DFT results

Formula & Symmetry & Case & Functional & Remark & Result \\
\hline
paratellurite (TeO$_{2}$) & - & Ag substitutional on Te, using elemental reference phases for the atomic chemical potentials & HSE06 & not checked against measurements & formation energy with Fermi level in mid gap 2.60 eV; most stable charge with Fermi level in mid gap -3 e; formation energy with Fermi level at valence band top (charge +1) 3.42 eV; formation energy with Fermi level at valence band top (charge -2) 6.99 eV; formation energy with Fermi level at valence band top (charge -3) 8.90 eV \\
trigonal Te & - & Pd interstitial, using elemental reference phases for the atomic chemical potentials & rev-vdW-DF2 with HSE06 band edges & an unsure finite-size correction; a lower state may be missing; not checked against measurements & formation energy with Fermi level in mid gap 0.20 eV; most stable charge with Fermi level in mid gap 0.00 e \\
As2Se3 & C2/m & interstitial Ag, with the pure elements as reservoirs & r2SCAN+rVV10 with HSE06 band edges & a lower state may be missing; not checked against measurements & formation energy with Fermi level in mid gap 0.43 eV; most stable charge with Fermi level in mid gap 1 e \\
galena (PbS) & - & Mn interstitial, using elemental reference phases for the atomic chemical potentials & r2SCAN+rVV10 with HSE06 band edges & a lower state may be missing; not checked against measurements & formation energy with Fermi level in mid gap 0.07 eV; most stable charge with Fermi level in mid gap 2 e \\